1. reaction NbCl5(gas) + 13/4 SiH3N(CH3)2(gas) ⟶ NbSi2(solid) + 5/4 SiCl4(gas) + 13/4 CH3NCH2(gas) + 13/2 H2(gas): RPBE//rev-vdW-DF2 (remark: this method missed its lab check, putting depositions too far uphill) ΔE_el for the reaction 2.12 eV, Gibbs free energy of reaction at 200 °C and 1 bar partial pressure of each gas -2.36 eV, Gibbs free energy of reaction at 300 °C and 1 bar partial pressure of each gas -3.14 eV, Gibbs free energy of reaction at 400 °C and 1 bar partial pressure of each gas -3.92 eV
2. IrH(PF3)4(g) + 1/4 HCHO(g) → Ir(s) + 4 PF3(g) + 1/4 CH4(g) + 1/4 H2O(g): rev-vdW-DF2 (remark: this method missed its lab check, putting depositions too far uphill) ΔE_el for the reaction 1.42 eV, Gibbs free energy of reaction at 200 °C and 1 bar partial pressure of each gas -1.23 eV, Gibbs free energy of reaction at 300 °C and 1 bar partial pressure of each gas -1.74 eV, Gibbs free energy of reaction at 400 °C and 1 bar partial pressure of each gas -2.24 eV
3. reaction Ru(C6H6)(tmm)(g) + 8 O3(g) → Ru(s) + C6H6(g) + 4 CO2(g) + 3 H2(g) + 8 O2(g), tmm: trimethylenemethane: r2SCAN+rVV10//rev-vdW-DF2 (remark: this method missed its lab check, putting depositions too far uphill) ΔE_el for the reaction -31.37 eV, Gibbs free energy of reaction at 200 °C and 1 bar partial pressure of each gas -36.25 eV, Gibbs free energy of reaction at 300 °C and 1 bar partial pressure of each gas -37.19 eV, Gibbs free energy of reaction at 400 °C and 1 bar partial pressure of each gas -38.12 eV
4. the reaction Ni(PF3)4(g) + SiH2I2(g) → NiSi(s) + 4 PF3(g) + 2 HI(g): r2SCAN+rVV10//rev-vdW-DF2 (remark: this method missed its lab check, putting depositions too far uphill) ΔE_el for the reaction 2.90 eV, Gibbs free energy of reaction at 200 °C and 1 bar partial pressure of each gas -0.22 eV, Gibbs free energy of reaction at 300 °C and 1 bar partial pressure of each gas -0.79 eV, Gibbs free energy of reaction at 400 °C and 1 bar partial pressure of each gas -1.36 eV
5. reaction TiCl4(g) + 13/3 Al(CH3)3(g) + 13/2 H2(g) → Al3Ti(s) + 4/3 AlCl3(g) + 13 CH4(g): RPBE//rev-vdW-DF2 (remark: this method missed its lab check, putting depositions too far uphill) ΔE_el for the reaction -9.87 eV, Gibbs free energy of reaction at 200 °C and 1 bar partial pressure of each gas -8.98 eV, Gibbs free energy of reaction at 300 °C and 1 bar partial pressure of each gas -9.02 eV, Gibbs free energy of reaction at 400 °C and 1 bar partial pressure of each gas -9.01 eV
6. reaction Co(EtCp)2(g) + Al(C2H5)3(g) → CoAl(s) + 2 cyclo[C(CHCH3)CHCHCHCH](g) + 2 C2H4(g) + C2H6(g) + 3/2 H2(g): r2SCAN+rVV10//rev-vdW-DF2 (remark: this method missed its lab check, putting depositions too far uphill) ΔE_el for the reaction 2.46 eV, Gibbs free energy of reaction at 200 °C and 1 bar partial pressure of each gas -0.91 eV, Gibbs free energy of reaction at 300 °C and 1 bar partial pressure of each gas -1.52 eV, Gibbs free energy of reaction at 400 °C and 1 bar partial pressure of each gas -2.11 eV
7. the reaction MoO2I2(g) + 3 CH3CH2OH(g) → Mo(s) + 3 CH3CHO(g) + 2 H2O(g) + 2 HI(g): rev-vdW-DF2 (remark: this method missed its lab check, putting depositions too far uphill) ΔE_el for the reaction 3.22 eV, Gibbs free energy of reaction at 200 °C and 1 bar partial pressure of each gas 0.65 eV, Gibbs free energy of reaction at 300 °C and 1 bar partial pressure of each gas 0.22 eV, Gibbs free energy of reaction at 400 °C and 1 bar partial pressure of each gas -0.22 eV
8. the reaction Rh(acac)(cod)(g) + 11/4 chd(g) → Rh(s) + 55/12 C6H6(g) + 2 CO(g) + 27/4 H2(g), acac: acetylacetonate, chd: 1,3-cyclohexadiene, cod: 1,5-cyclooctadiene: RPBE//rev-vdW-DF2 (remark: this method missed its lab check, putting depositions too far uphill) ΔE_el for the reaction 1.88 eV, Gibbs free energy of reaction at 200 °C and 1 bar partial pressure of each gas -5.75 eV, Gibbs free energy of reaction at 300 °C and 1 bar partial pressure of each gas -7.02 eV, Gibbs free energy of reaction at 400 °C and 1 bar partial pressure of each gas -8.29 eV
9. reaction Pt(CH2CHCH2)2(g) + SiH3CH3(g) → PtSi(s) + CH3CHCH2(g) + C2H4(g) + C2H2(g) + 2 H2(g): RPBE//rev-vdW-DF2 (remark: this method missed its lab check, putting depositions too far uphill) ΔE_el for the reaction 0.60 eV, Gibbs free energy of reaction at 200 °C and 1 bar partial pressure of each gas -1.64 eV, Gibbs free energy of reaction at 300 °C and 1 bar partial pressure of each gas -2.06 eV, Gibbs free energy of reaction at 400 °C and 1 bar partial pressure of each gas -2.47 eV
10. reaction 5 TiSi(s) + Si2Cl6(g) → 7/2 TiSi2(s) + 3/2 TiCl4(g): optB88-vdW//rev-vdW-DF2 (remark: this method missed its lab check, putting depositions too far uphill) ΔE_el for the reaction -0.66 eV, Gibbs free energy of reaction at 200 °C and 1 bar partial pressure of each gas -1.17 eV, Gibbs free energy of reaction at 300 °C and 1 bar partial pressure of each gas -1.27 eV, Gibbs free energy of reaction at 400 °C and 1 bar partial pressure of each gas -1.36 eV
11. net ALD reaction TaBr5(g) + 9/4 Si2H6(g) → TaSi2(s) + 27/4 H2(g) + 5/2 SiBr2(g): optB88-vdW//rev-vdW-DF2 (remark: this method missed its lab check, putting depositions too far uphill) ΔE_el for the reaction 1.93 eV, Gibbs free energy of reaction at 200 °C and 1 bar partial pressure of each gas -1.78 eV, Gibbs free energy of reaction at 300 °C and 1 bar partial pressure of each gas -2.47 eV, Gibbs free energy of reaction at 400 °C and 1 bar partial pressure of each gas -3.17 eV
12. reaction TiCpCl3(g) + 3 AlH3(N(CH3)3)(g) → TiAl(s) + AlCp(g) + AlCl3(g) + 3 N(CH3)3(g) + 9/2 H2(g): r2SCAN+rVV10//rev-vdW-DF2 (remark: this method missed its lab check, putting depositions too far uphill) ΔE_el for the reaction 2.23 eV, Gibbs free energy of reaction at 200 °C and 1 bar partial pressure of each gas -1.28 eV, Gibbs free energy of reaction at 300 °C and 1 bar partial pressure of each gas -1.95 eV, Gibbs free energy of reaction at 400 °C and 1 bar partial pressure of each gas -2.63 eV
13. heterogeneous reaction Ni(CH2CHCH2)2(gas) + Si2H6(gas) → NiSi2(solid) + 2 CH3CHCH2(gas) + 2 H2(gas): optB88-vdW//rev-vdW-DF2 (remark: this method missed its lab check, putting depositions too far uphill) ΔE_el for the reaction -2.91 eV, Gibbs free energy of reaction at 200 °C and 1 bar partial pressure of each gas -3.98 eV, Gibbs free energy of reaction at 300 °C and 1 bar partial pressure of each gas -4.21 eV, Gibbs free energy of reaction at 400 °C and 1 bar partial pressure of each gas -4.45 eV
14. reaction W(CO)6(g) + 4 SiH3Cl(g) → WSi2(s) + 2 SiCl2(g) + 6 CO(g) + 6 H2(g): r2SCAN+rVV10//rev-vdW-DF2 (remark: this method missed its lab check, putting depositions too far uphill) ΔE_el for the reaction 7.07 eV, Gibbs free energy of reaction at 200 °C and 1 bar partial pressure of each gas 0.90 eV, Gibbs free energy of reaction at 300 °C and 1 bar partial pressure of each gas -0.25 eV, Gibbs free energy of reaction at 400 °C and 1 bar partial pressure of each gas -1.40 eV
15. reaction RhH(PF3)4(g) + 2 Al(CH3)2Cl(g) → RhAl(s) + Al(CH3)Cl2(g) + 4 PF3(g) + 2 CH3(g) + CH4(g): rev-vdW-DF2 (remark: this method missed its lab check, putting depositions too far uphill) ΔE_el for the reaction 2.85 eV, Gibbs free energy of reaction at 200 °C and 1 bar partial pressure of each gas -0.81 eV, Gibbs free energy of reaction at 300 °C and 1 bar partial pressure of each gas -1.49 eV, Gibbs free energy of reaction at 400 °C and 1 bar partial pressure of each gas -2.16 eV
16. reaction Mo((CH3)3CN)2(N(CH3)2)2(g) + 2 SiHCl3(g) + 3 H2(g) → MoSi2(s) + 2 CH3C(CH2)CH3(g) + 2 CH3NCH2(g) + 6 HCl(g) + 2 NH3(g): r2SCAN+rVV10//rev-vdW-DF2 (remark: this method missed its lab check, putting depositions too far uphill) ΔE_el for the reaction 5.62 eV, Gibbs free energy of reaction at 200 °C and 1 bar partial pressure of each gas 1.04 eV, Gibbs free energy of reaction at 300 °C and 1 bar partial pressure of each gas 0.12 eV, Gibbs free energy of reaction at 400 °C and 1 bar partial pressure of each gas -0.79 eV